Simulation summary

Co₃NiSiPb (#156) / DFT-PBEsol / cell volume per atom 12.8 Å3/atom
Cu₂SnGeO₆ (#146) / DFT-PBEsol / ΔHf -1.16 eV per atom